Calculated properties

Cu₇Pd₃ (C2/m), uniaxial strain ε = -2.4% along [001]; MEAM (force field); energy relative to the unstrained structure 3.680 meV/atom; uniaxial stress (tension positive) -4.288 GPa
CrO₂Sr (P4/mmm), +1% (100) biaxial strain; SevenNet-l3i5 (machine-learned potential); energy relative to the unstrained structure 1.718 meV/atom; ⟨σ_∥⟩ (tension positive) 1.897 GPa
GeSc₄Se₇ (P3̄m1), uniaxial strain ε = +0.75% along [112̄0]; rev-vdW-DF2; energy relative to the unstrained structure 0.339 meV/atom; uniaxial stress (tension positive) 0.635 GPa
Cu₅Ni₃ (P4mm), uniaxial strain ε = -1% along [110]; EAM (force field); energy relative to the unstrained structure 0.614 meV/atom; uniaxial stress (tension positive) -1.736 GPa
BaO₉Sr₂Ti₃ (P3̄m1), [112̄0] axis strained by +2.4%, remaining dimensions unchanged; GGA-PBEsol; energy relative to the unstrained structure 6.643 meV/atom; uniaxial stress (tension positive) 7.585 GPa
beta-tellurium trioxide, +4.5% shear deformation between [11̄00] and [112̄0]; GGA-PBEsol; energy relative to the unstrained structure 8.041 meV/atom; shear stress τ 4.897 GPa
baddeleyite-type scandium oxyfluoride, +1% (001) biaxial strain; GGA-PBEsol; energy relative to the unstrained structure 1.916 meV/atom; ⟨σ_∥⟩ (tension positive) 2.763 GPa
tetragonal SrHfO3 (I4/mcm), +0.75% uniaxial strain along [110]; SCAN+rVV10; energy relative to the unstrained structure 0.616 meV/atom; uniaxial stress (tension positive) 2.153 GPa
ditungsten boride (I4/mcm), [001] axis strained by -2.25%, remaining dimensions unchanged; MACE-MPA-0 (machine-learned potential); energy relative to the unstrained structure 10.45 meV/atom; uniaxial stress (tension positive) -12.62 GPa
ZrAl3-type InPd₃, -1.5% (110) biaxial strain; PET-OMAD-S (machine-learned potential); energy relative to the unstrained structure 4.597 meV/atom; ⟨σ_∥⟩ (tension positive) -3.112 GPa
CdPb₆Se₈Sn (P2/m), uniaxial strain ε = -1% along [100]; r²SCAN; energy relative to the unstrained structure 0.524 meV/atom; uniaxial stress (tension positive) -0.556 GPa
As₂Ge₂Te₅ (P3̄m1), [0001] axis strained by +1.5%, remaining dimensions unchanged; r2SCAN+rVV10; energy relative to the unstrained structure 0.687 meV/atom; uniaxial stress (tension positive) 0.539 GPa
Pb₅SSe₂Te₂ (Imm2), uniaxial strain ε = +1% along [010]; GGA-PBEsol; energy relative to the unstrained structure 1.094 meV/atom; uniaxial stress (tension positive) 1.184 GPa
BrCoLaNb₂O₇ (P4/mmm), (001)-plane biaxial strain: +1.5%, cell clamped out of plane; PET-OMat-S (machine-learned potential); energy relative to the unstrained structure 5.499 meV/atom; ⟨σ_∥⟩ (tension positive) 3.625 GPa
CdI2-type silicon disulfide (P3̄m1), +2.25% shear deformation between [0001] and [11̄00]; PBEsol+D3(BJ); energy relative to the unstrained structure 0.537 meV/atom; shear stress τ 0.437 GPa
CSi₄ (Imm2), +1.5% (001) biaxial strain; PET-MAD-S 1.6 (machine-learned potential); energy relative to the unstrained structure 4.372 meV/atom; ⟨σ_∥⟩ (tension positive) 2.938 GPa
Co₂Cu₅Ni₅ (C2/m), (001)-plane biaxial strain: +1.5%, cell clamped out of plane; EAM (force field); energy relative to the unstrained structure 4.976 meV/atom; ⟨σ_∥⟩ (tension positive) 4.347 GPa
CdSTe₂Zn₂ (C222), -2% (001) biaxial strain; MACE-MPA-0 (machine-learned potential); energy relative to the unstrained structure 3.937 meV/atom; ⟨σ_∥⟩ (tension positive) -1.276 GPa
Cd₇STe₆ (R3m), +1% (0001) biaxial strain; GGA-PBEsol; energy relative to the unstrained structure 1.248 meV/atom; ⟨σ_∥⟩ (tension positive) 0.720 GPa
BiLa₂O₄Te₂Y (Amm2), uniaxial strain ε = -3% along [010]; MACE-MPA-0 (machine-learned potential); energy relative to the unstrained structure 7.593 meV/atom; uniaxial stress (tension positive) -3.826 GPa
Hf₂Mn₂Si₄VZr (Cm), uniaxial strain ε = +0.8% along [010]; PET-OMAD-S (machine-learned potential); energy relative to the unstrained structure 0.465 meV/atom; uniaxial stress (tension positive) 1.302 GPa
Cd₃MgSe₅TeZn₂ (Cm), +2.25% shear deformation between [100] and [010]; PET-OMAD-S (machine-learned potential); energy relative to the unstrained structure 0.564 meV/atom; shear stress τ 0.290 GPa
AlGaN₇Sc₅ (R3m), (0001)-plane biaxial strain: -1.5%, cell clamped out of plane; GGA-PBEsol; energy relative to the unstrained structure 8.833 meV/atom; ⟨σ_∥⟩ (tension positive) -8.931 GPa
CaIrO3-type magnesium metasilicate, [100] axis strained by +2.4%, remaining dimensions unchanged; CHGNet 0.3.0 (machine-learned potential); energy relative to the unstrained structure 5.433 meV/atom; uniaxial stress (tension positive) 9.035 GPa